First-principles data

Formula; Symmetry; System; Functional; Remark; Interatomic distance for the most elongated Cu–Cu neighbor pair under 27.5% tensile strain [Å]; Interatomic distance for the most elongated Cu–Cu neighbor pair under 30% tensile strain [Å]
Cu; Fm-3m; under a constant hydrostatic pressure of 8 GPa, in tension along [111], other stresses relaxed, stress and strain counted from the hydrostatic state; DFT (r2SCAN); past the first instability in r2SCAN; 2.939; 2.983